crystal	symmetry	functional	result
Ac3NpO7	Cmcm	DFT (r2SCAN)	hole effective mass along the c axis 4.1 m_0; hole effective mass along b 5.9 m_0; m_h* (∥ a) 8.4 m_0
K₂ReCl₄F₂	No. 139	r2SCAN+rVV10	mean Bader charge on potassium atoms 0.88 e; mean Bader charge on rhenium atoms 2.06 e; mean Bader charge on chlorine atoms -0.60 e; mean Bader charge on fluorine atoms -0.70 e
CsMgPuF₆	No. 74	r2SCAN+U	μ_0M 0.38 T
YScP	No. 139	DFT (r2SCAN)	wavelength of the dip in reflectivity 480 nm; reflectivity at the dip wavelength 32 %
AcPdScSe3	P21/m	DFT (r2SCAN)	ΔE_f -1.77 eV/atom
Fe₇(HPO₄)₄(PO₄)₂	No. 2	r2SCAN+U	elastic tensor component C44 41.9 GPa; elastic tensor component C55 38.4 GPa; elastic tensor component C66 31.5 GPa; elastic tensor component C14 -8.7 GPa; elastic tensor component C15 -6.4 GPa; elastic tensor component C16 4.0 GPa
MgGeSiO5	C2/c	DFT (r2SCAN)	mean Bader charge on magnesium atoms 1.77 e; mean Bader charge on germanium atoms 2.65 e; mean Bader charge on silicon atoms 3.32 e; mean Bader charge on oxygen atoms -1.55 e
Ca2Si	P63/mmc	DFT (r2SCAN)	ε_2^inter(3 eV) 11; ε_2^inter(5 eV) 8.1